First-principles data

Crystal; Theory; Result
Fm-3m KBr (100)/Fm-3m CeO₂ (111); r2SCAN+rVV10 with HSE06 band edges; "valence band offset of KBr with respect to CeO₂ 0.409 eV; conduction band offset of KBr with respect to CeO₂ 2.45 eV"
P4mm BaTiO₃ (110)/R-3c AlF₃ (10-14); r2SCAN+rVV10 with HSE06 band edges; "valence band offset of BaTiO₃ with respect to AlF₃ 4.01 eV; conduction band offset of BaTiO₃ with respect to AlF₃ -3.45 eV"
F-43m BAs (111)B/R-3m RbLuS₂ (0001); r2SCAN+rVV10 with HSE06 band edges; "valence band offset of BAs with respect to RbLuS₂ 0.463 eV; conduction band offset of BAs with respect to RbLuS₂ -1.02 eV"
I4₁/a HfGeO₄ (001)/C2/c ZnSiO₃ (110); r2SCAN+rVV10 with HSE06 band edges; "valence band offset of HfGeO₄ with respect to ZnSiO₃ 0.428 eV; conduction band offset of HfGeO₄ with respect to ZnSiO₃ 1.12 eV"